Computed values

| crystal | symmetry | system | functional | result |
|---|---|---|---|---|
| monoclinic PtNi₃GeSi₃ | Pm | - | PBE | E_f -0.48 eV/atom |
| berndtite (tin(IV) sulfide) | P-3m1 | +0.5% biaxial strain parallel to (0001) | LDA | energy difference ΔE with respect to the unstrained lattice 0.474 meV/atom; average in-plane stress (tensile positive) 0.745 GPa |
| tetragonal Sc₂InAlN₄ | P4/mmm | - | vdW-DF-cx | average volume per atom 11.2 A^3/atom |
| hexagonal Ni₄MgGe | P-6m2 | pressure: 15 GPa | LDA | density of states within about 0.2 eV of the Fermi energy 0.568 states/eV per atom |